Task: estimate the r²SCAN result for Ti6ZnTe2 (space group P-62m).
Answer: Ti 3d partial density of states at the Fermi level per eV per Ti atom 0.63, Zn 3d partial density of states at the Fermi level per eV per Zn atom 0.017, Te 5s partial density of states at the Fermi level per eV per Te atom 0.002 and Te 5p partial density of states at the Fermi level per eV per Te atom 0.040

Q: What does r²SCAN give for Pr2B5 (space group C2/c)?
A: The shortest B–B distance is 1.60 Å and the nearest-neighbour Pr–B distance is 2.71 Å.

Q: What does r2SCAN+rVV10 give for RbCeCdSe3 (space group Cmcm)?
A: The magnetic moment is 0.00 μ_B/atom.

Task: estimate the r²SCAN result for MnNiPt6 (space group P4/mmm).
Answer: nearest-neighbour Ni–Pt distance 2.73 Å, shortest Pt–Pt distance 2.73 Å and nearest-neighbour Mn–Pt distance 2.74 Å